Simulation summary

## magnesium oxide, substitutional selenium impurity at the oxygen site, neutral charge state
HSE06 hybrid DFT results
Se–Mg distance to the 6 nearest Mg neighbors: 2.30 Å
harmonic selenium–magnesium stretch constant for the 6 closest magnesium atoms: 10.3 eV/Å²

## osmium monosilicide (Pm3̄m), silicon antisite on the osmium site
PBEsol + dilute-defect thermodynamics results
remark: not checked against measurements; uses lower magnetic states in which it wasn't relaxed
E_f^eff (300 °C, stoichiometric): 2.94 eV
apparent activation energy of defect formation at 300 °C for a 0.2 at.% Os excess: 5.32 eV
apparent activation energy of defect formation at 300 °C for a 0.2 at.% Si excess: 0.55 eV

## 2H polytype of MoSe₂ (P63/mmc) with chlorine replacing 6.25% of the selenium (2.0×10²¹ dopant atoms per cm³), ordered uncharged dopants in a bulk layered crystal, r2SCAN+rVV10-optimized lattice of the undoped material, spin-orbit effects ignored
r2SCAN on r2SCAN+rVV10 geometries results
remark: not checked against measurements
doping-induced shift of the lowest sublevel of the split conduction band edge (majority spin): -0.492 eV
spectral weight of the lowest level arising from conduction-band-edge splitting in the majority-spin channel: 16 %
doping-induced shift of the second-lowest sublevel of the split conduction band edge (majority spin): -0.138 eV
spectral weight of the second-lowest level into which the conduction band edge splits (majority spin): 58 %
shift on doping of the third-lowest level into which the conduction band edge splits (majority spin): 0.112 eV
spectral weight of the third-lowest level into which the conduction band edge splits (majority spin): 12 %

## H₂* → 2 H* on acac-precovered Rh(111) (1.3 acac/nm²), 1.57 nm² cell, acac: acetylacetonate
r2SCAN+rVV10//rev-vdW-DF2 results
remark: the same calculation in rev-vdW-DF2 missed its lab check on clean surfaces' barriers; the slab's lower magnetic state isn't used
activation energy of the reverse reaction from the separately adsorbed products: 0.63 eV
ETS − E(gas-phase reactant): -0.62 eV

## bare C54-TiSi2(001), surface Si atom (bonded to 2 Si and 3 Ti, and to O of the adsorbate; 0.1 Å above the adsorbate-free surface's top heavy atom) beside reacted N2O (split into N2 (on Ti) and O (on Si and Ti)), coverage 0.64 per nm²
r2SCAN on r2SCAN+rVV10 geometries results
remark: the thin slab distorts; the surface is metastable, as it has a lower form; other products may be lower
Bader atomic charge q(Si) in the electronic ground state: 0.45 e
Bader atomic charge q(Si) in the core-hole final state, hole charge counted: -0.02 e

## aluminum arsenide, substitutional palladium impurity at the aluminum site
DD-RSH-CAM results
emission bandwidth at room temperature for electron capture by a center of charge 0: 0.24 eV

## the reaction HN(CH3)2* → N(CH3)2* + H* on Si-terminated tetragonal MoSi2(112) precovered with 2.4 N(CH3)2 per nm², 1.24 nm² cell
harmonic transition-state theory on RPBE//rev-vdW-DF2 results
log10 of the forward rate constant in s⁻¹ at 200 °C: 2.7
log10 of the forward rate constant in s⁻¹ at 300 °C: 4.5
log10 of the forward rate constant in s⁻¹ at 400 °C: 5.8
log10 kb (s⁻¹ per site, unit coverages) at 300 °C: 0.9

## molybdenum (Im3̄m), interstitial C-C pair, supercell of 108 sites, d(C–C) = 1.48 Å, no host neighbors in common, CN(C–Mo) = 4 each
r2SCAN meta-GGA results
change in total relaxation volume on association of the two defects: 0.6 Å3
maximum displacement d_max of the host atoms: 0.38 Å
lower of the 2 distinct C Bader charges: -1.08 e
Bader charge on C (higher of 2 distinct values): -1.07 e
minimum C-Mo distance: 1.96 Å